DFT results

Within DFT (LDA), CuIn2 (Immm) (remark: doubtful: it relaxed to a cell whose proportions differ from the given one's by over 8%) is found to have a near-Fermi-level density of states (DOS, window half-width ≈ 0.2 eV) of 0.316 states/eV per atom and a Fermi-surface average of vF of 12.12 10⁵ m/s.

Within DFT-PBEsol, ordered Zr0.5Ti0.5Si (Pmmm) (at 4 GPa) (remark: doubtful: the k-mesh, or the interpolation on it, may be too coarse) is found to have a near-Fermi-level density of states (DOS, window half-width ≈ 0.2 eV) of 0.500 states/eV per atom and a Fermi-surface average of vF of 4.882 10⁵ m/s.